With rev-vdW-DF2//r2SCAN+rVV10, we obtain for SiH3(NMe2) adsorbed on a free sheet of graphene (coverage 0.77 per nm², intact) (remark: not checked against measurements) a binding energy to the surface (negative if bound) of -0.45 eV.
Calculations on Ge on Al's site next to a vacancy of O in α-Al2O3 (R-3c) (charge -2, spin 1/2, about C1 symmetry, nucleus: O with 4 Al at 1.84 to 2.19 Å, 3.3 Å from the atom with the most spin) with r2SCAN on HSE06 geometries yield an e²qQ/h for ¹⁷O of 2.17 MHz and a ∫(ρ↑ − ρ↓) dV over the atom's Voronoi cell of 0.042 electrons.
With a collision-limit estimate on r2SCAN-D4//PBE0-D3(BJ), we obtain for the gas-phase reaction Si(NMe2)3(NC4H8) → Si(NMe2)3 + NC4H8 (NC4H8: pyrrolidino) (remark: not checked against measurements) a log10 of the upper limit to the high-pressure-limit rate constant (s⁻¹) at 200 °C of -19.4, a log10 of the upper limit to the high-pressure-limit rate constant (s⁻¹) at 300 °C of -12.4 and a log10 of the upper limit to the high-pressure-limit rate constant (s⁻¹) at 400 °C of -7.4.
Calculations on dichlorobis(cyclopentadienyl)hafnium adsorbed on a full inhibitor layer of acetylacetone (enol) (bound by Hacac → C5H7O2* + ½ H2; 2.7 per nm²), less one molecule per cell, on clean Cu(111) (at a gas pressure of 10 Pa, in a 1.48 nm² simulation cell) with transition-state theory on optB88-vdW//r2SCAN+rVV10 (remark: not checked against measurements; the inhibitors move aside, over an unknown barrier; with estimated vibrations) yield a log₁₀ of the equilibrium fractional surface coverage of the undissociated molecule at 250 °C, reactions excluded of -3.3.